Computed values

beta-cesium lead tribromide, uniaxial ε_[100] = -3%, ε_⊥ = 0 by r2SCAN -> theoretical band gap E_g 2.12 eV
InSb4Se7 in P-3m1, on the lattice of InSb4Te7 by HSE06 -> theoretical band gap E_g 0.00 eV
Ag6HgGa in No. 123 by LDA -> theoretical band gap E_g 0.00 eV
Pb2Hg6Se4Te3S in Fmm2 by HSE06 -> theoretical band gap E_g 0.83 eV